DFT results

According to r2SCAN, Fe2IrPt8 [C2/m] has a ħω_p of 3.59 eV, a square root of the mean-square Fermi velocity of 2.83 ×10⁵ m/s, a product of resistivity and mean free path of 12.5 ×10⁻¹⁶ Ω m², a lowest Drude plasma frequency of 2.89 eV, a largest principal plasma frequency of 3.97 eV and a resistivity × MFP along the best axis of 9.94 ×10⁻¹⁶ Ω m².

At the r2SCAN+U level, Sr3FeRhO6 [R-3c] shows a stiffness coefficient c11 of 219 GPa, a stiffness coefficient c12 of 83.4 GPa, a stiffness coefficient c13 of 67.6 GPa, a stiffness coefficient c33 of 267 GPa, a stiffness coefficient c44 of 59.6 GPa and a stiffness coefficient c14 of 9.7 GPa.

According to r2SCAN+rVV10, La2NI3 [C2/m] has a per-atom electron population of the occupied I(5p) states of 5.2 and a normalized first moment of the occupied I 5p projected density of states about the VBM of -1.65 eV.

According to r2SCAN+rVV10 shifted to the HSE06 gap, KLaTeSe [R3m] has a computed onset energy in excess of the band gap Eg of 0.55 eV, a lowest photon energy with direct absorption coefficient α_dir ≥ 10 μm⁻¹ of 3.08 eV, an absorption coefficient at 589 nm from direct transitions of 0.00 per μm and an ideal solar conversion efficiency of a 0.5 micron thick PV cell without phonon-assisted absorption of 4.3 %.